Simulation summary

With LAK with a full core hole on r2SCAN geometries, we obtain for an O atom (neighbours Ga at 1.96 Å (which has 5 O), Zn at 2.00 Å (4 O), In at 2.03 Å (5 O)) in a-InGaZnO₄ at a low density of 5.24 g/cm³ (defect-free, melt-quenched sample 2, broadened by 1 eV, energy scale aligned to the experimental peak of ZnO) (remark: such values missed their lab check; a learned potential made the glass) an onset of the O K-edge absorption (where the cross-section reaches 0.25 Mb) of 530.49 eV, a centroid of the O K-edge absorption (over 528 to 548 eV) of 538.65 eV, a peak energy of the O K-edge absorption (1st of 3 peaks) of 534.2 eV, a peak energy of the O K-edge absorption (2nd of 3 peaks) of 538.6 eV and a peak energy of the O K-edge absorption (3rd of 3 peaks) of 540.1 eV.
Calculations on the reaction O-H* + MoO2Cl2 → O-MoO2Cl* + HCl at a full inhibitor layer of pivalic acid (bound by tBuCOOH + OH* → C5H9O2* + H2O; 2.8 per nm²) on amorphous SiO₂ with 4.1 OH/nm² (1.45 nm² surface unit cell) with r2SCAN+rVV10 (remark: one patch of a glass that a learned potential made; the slab has a lower form) yield a Bader charge of the reacting O atom at the transition state of -1.43 e, a Bader charge of the reacting H atom at the transition state of 0.51 e, a Bader charge of the reacting Mo atom at the transition state of 2.61 e and a Bader charge of the reacting Cl atom at the transition state of -0.54 e.
With rev-vdW-DF2, we obtain for the BH₃ adsorbate on Ru(101̄5) (remark: this method missed its lab check on binding energies) a harmonic free energy of adsorption at 10 Pa (200 °C) of -1.82 eV, a harmonic free energy of adsorption at 10 Pa (300 °C) of -1.57 eV and a harmonic free energy of adsorption at 10 Pa (400 °C) of -1.33 eV.
Calculations on the reaction Mo(OH)Cl4* → MoCl4* + OH* on Mo(110) with rev-vdW-DF2 (remark: this method missed its lab check) yield an activation barrier from the adsorbed reactant of 0.30 eV.
With DD-PBE0 on HSE06 geometries, we obtain for Crᵢ-C_Si in silicon (charge 0, spin 2, about Cs symmetry, nucleus: Si with 1 C at 1.91 Å and 3 Si at 2.37 to 2.42 Å, 3.8 Å from the atom with the most spin) a net spin on the atom (in its Voronoi cell) of 0.023 electrons.